Computed values

At the r2SCAN+rVV10 level, monoclinic Ba$_{6}$NPd [C2/m] shows a V$_{zz}$(N) of -0.33 ×10²¹ V/m², an EFG asymmetry parameter η at the N site of 0.72, a N quadrupolar coupling constant C$_{Q}$ (absolute value) of 0.161 MHz and a highest pure quadrupole resonance frequency of nitrogen of 0.150 MHz.

At the r2SCAN+U level, Fr2SrV4O12 [P4/mmm] (at 300 K) shows a lattice thermal conductivity (k$_{L}$) of 1.3 W/(m K), a κ$_{L}$ (isotopically pure) of 1.3 W/(m K), a lattice thermal conductivity of a polycrystal with 100 nm grains of 1.2 W/(m K), a thermal diffusivity due to phonons of 0.79 mm²/s and a heat-capacity-weighted anharmonic linewidth-to-frequency ratio in percent of 3.6.

At the DFT (r2SCAN) level, the 197Au Mössbauer resonance in tetragonal Ag$_{4}$Au$_{4}$In [I4/mmm] shows a Mössbauer quadrupole splitting of gold of -0.39 mm/s, a V$_{zz}$(Au) of -3.33 ×10²¹ V/m² and an EFG asymmetry parameter η at the Au site of 0.77.

At the DFT (r2SCAN) level, the 193Ir Mössbauer resonance in monoclinic CaIrMg$_{3}$ [P2$_{1}$/m] shows a Mössbauer quadrupole splitting of iridium of 2.34 mm/s, a V$_{zz}$(Ir) of 14.8 ×10²¹ V/m² and an EFG asymmetry parameter η at the Ir site of 0.38.